First-principles data

## In$_{3}$GaP$_{3}$As in Amm2
DFT-HSE06 results
formation energy per atom: -0.37 eV atom⁻¹

## VNb in P4/nmm
PBEsol+DMFT results
computed band gap: 0.00 eV

## PdSe$_{2}$ in P2$_{1}$/c, (001)-plane biaxial strain: +1%
r2SCAN+rVV10 results
E$_{strained}$ − E$_{unstrained}$: 0.826 meV/atom
mean in-plane stress (negative in compression): 0.642 GPa

## Cs2Cu2Cl2IBr in Amm2
MACE-MPA-0 (machine-learned potential) results
formation energy per atom: -1.19 eV atom⁻¹

## WCoIrRh in I-4m2
DFT-PBEsol results
mean atomic volume: 13.4 Å^3/atom

## MgRuNi$_{2}$C in P4/mmm
PBEsol+DMFT results
max. long-lived d moment (PM state): 0.105 μ_B
maximum instantaneous local moment of a d shell: 1.434 μ_B
quasiparticle mass renormalisation: 1.340

## SbSe$_{2}$S$_{3}$F in P1
PET-MAD-S 1.6+D3(BJ) (machine-learned potential) results
mean atomic volume: 24.9 Å^3/atom

## LiLa$_{2}$O$_{3}$H in Immm
MACE-MPA-0 (machine-learned potential) results
remark: without LO-TO splitting
highest-frequency Γ mode without LO–TO splitting: 1325 cm-1